Computed values

Crystal, Case, Method, Smallest distance between an nitrogen atom and any molybdenum atom [Å], Bader charge of the N solute [e], Expansion normal to the boundary relative to the clean boundary [Å]
N at the Σ3 (111)[1-10] STGB in bcc Mo, "interstitial dopant, areal concentration 2.91×10¹⁸ m⁻²", r2SCAN, 2.10, -1.50, 0.11